| compound | symmetry | functional | result |
|---|---|---|---|
| FrTcF₆ | R-3m | r2SCAN meta-GGA | shortest Tc–F bond length 1.88 Å; shortest Fr–F bond length 3.18 Å |
| Ca₃Ag₃P | Cmcm | r2SCAN meta-GGA | shortest Ag–Ag distance 2.81 Å; shortest Ca–P bond length 2.92 Å |
| K₂Ce₂InS₆ | C2/m | r2SCAN+rVV10 | shortest In–S bond length 2.62 Å; shortest Ce–S bond length 2.77 Å; shortest K–S bond length 3.18 Å |
| Mg₃Pd₂Zn₉ | Immm | r2SCAN meta-GGA | shortest Zn–Zn distance 2.47 Å; shortest Pd–Zn bond length 2.64 Å; shortest Mg–Zn bond length 2.77 Å; shortest Mg–Pd bond length 2.86 Å |